Computed values

* HfWB3 in #63, partner: Cu(001): r²SCAN+rVV10 DFT (r2SCAN+rVV10) work of adhesion to the copper (001) surface 3.57 J/m2, Wad/W_coh with Cu(001) (r²SCAN+rVV10) 0.87, γ_int with Cu(001) (r²SCAN+rVV10) 2.37 J/m2
* HfTa3N6 in #11: r²SCAN+rVV10 DFT (r2SCAN+rVV10) work of adhesion to the copper (001) surface 1.51 J/m2